Formula	Space group	Case	Theory	Remark	Result
Ti3ZrSi3Ge	Pm	(001) plane strained biaxially by -1.6%	PET-OMat-S (machine-learned potential)	-	energy relative to the unstrained cell 6.474 meV/atom; mean in-plane stress, positive in tension -4.100 GPa
TaN	I41md	-1.5% biaxial strain in the (110) plane, other dimensions held	r2SCAN	-	energy relative to the unstrained cell 13.93 meV/atom; mean in-plane stress, positive in tension -14.34 GPa
Sc5GaN6	P-6m2	uniaxial [0001] strain of -1.5%	PET-OMat-S (machine-learned potential)	-	energy relative to the unstrained cell 2.433 meV/atom; uniaxial stress, positive in tension -3.987 GPa
GaLuO3	P6_3/mmc	(0001) plane strained biaxially by +0.5%	TPSS	doubtful	energy relative to the unstrained cell 0.356 meV/atom; mean in-plane stress, positive in tension 1.107 GPa